AuSbS in P2₁3, cubic; DFT-r2SCAN; electrons per atom (filled shells, Au 5d) 9.5; band centre from the Fermi level (filled shells, Au 5d) -5.27 eV; electrons per atom (filled shells, Sb 5s) 1.8; band centre from the Fermi level (filled shells, Sb 5s) -9.60 eV; electrons per atom (filled shells, Sb 5p) 2.9; band centre from the Fermi level (filled shells, Sb 5p) -4.43 eV
cesium praseodymium silver telluride CsPr₂Ag₃Te₅ in Cmcm, orthorhombic; r2SCAN+rVV10; electrons per atom (filled shells, Cs 5p) 6.0; band centre from the valence band top (filled shells, Cs 5p) -8.60 eV; electrons per atom (filled shells, Ag 4d) 9.9; band centre from the valence band top (filled shells, Ag 4d) -4.24 eV; electrons per atom (filled shells, Pr 5d) 2.0; electrons per atom (filled shells, Te 5s) 1.8